First-principles data

At the r2SCAN (VASP) level, Te on As's site at the intrinsic stacking fault on (111) in indium monoarsenide (space group No. 216) (charge state +1) shows a net atomic charge of Te from Bader analysis, site nearest the fault plane of -0.6 e, a d_min(Te–In) at the site closest to the fault plane of 2.902 Å, an off-center displacement of Te at the site closest to the fault plane of 0.01 Å, a net atomic charge of Te from Bader analysis, far from the fault of -0.6 e, a d_min(Te–In) far from the fault of 2.899 Å and an off-site shift Δr(Te) at a site remote from the fault of 0.00 Å.